Nb5Se2S2 [C2/m], (20-1) surface
functional: r2SCAN
work function: 3.63 eV

tetragonal YNiB₄ (111) [I4/mmm]
functional: r2SCAN
adsorption energy of whole H2 in r2SCAN: -0.18 eV

monoclinic HfTa₃C₄ [P2/c]
functional: r2SCAN
bulk modulus: 316 GPa

benitoite-type BaSnSi₃O₉
functional: r2SCAN
density: 4.12 g/cm³
energy above competing phases: -28 meV/atom
cohesive energy: 6.10 eV/atom